Compound  Case  Theory  Remark  Ga 1s binding energy shift without final-state effects, relative to the Ga average in the defect-free film [eV]  Initial-state gallium 1s core-electron binding energy minus that of the same atom without the defect [eV]
a-InGaZnO₄ cooled at a rate of 270 × 10¹² K/s  Ga atom (bonded to 4 O; 3.62 Å from the defect) at an O vacancy holding one H (charge -1; as H on metal; the missing O was bonded to 2 In and 1 Ga; nearest metals Zn at 1.7 Å, In at 2.0 Å, In at 2.5 Å, Zn at 3.0 Å and Ga at 3.5 Å)  DFT (r2SCAN)  not checked against measurements; a learned potential made the glass; it may ionize in a larger cell; metals trap two of the electrons, and in HSE06 such forms are almost never as stable as charge +1; without the cell's charged background, about 0.2 eV higher per unit of positive charge; with the core hole its sign may differ  -0.09  0.01
a-Ga₂O₃  Ga atom (bonded to 5 O; 3.69 Å from the defect) at interstitial H (charge +1; as a hydroxyl; nearest metals Ga at 2.3 Å, Ga at 2.3 Å, Ga at 2.8 Å, Ga at 2.8 Å and Ga at 3.2 Å)  DFT (r2SCAN)  not checked against measurements; a learned potential made the glass; without the cell's charged background, about 0.2 eV higher per unit of positive charge; with the core hole its sign may differ  -0.48  0.04
amorphous Ga-Zn-O with Ga:Zn = 5:1  Ga atom (bonded to 4 O; 2.31 Å from the defect) at an O vacancy (charge +2; the missing O was bonded to 3 Ga; nearest metals Ga at 2.3 Å, Ga at 2.3 Å, Ga at 2.6 Å, Ga at 2.8 Å and Ga at 3.5 Å)  DFT (r2SCAN)  not checked against measurements; a learned potential made the glass; without the cell's charged background, about 0.2 eV higher per unit of positive charge; with the core hole its sign may differ  0.18  0.20